| formula | space group | functional | remark | E_form [eV per atom] |
|---|---|---|---|---|
| Sn3Ni7 | C2/m | HSE06 | doubtful: it includes the strain energy of another functional's geometry | -0.15 |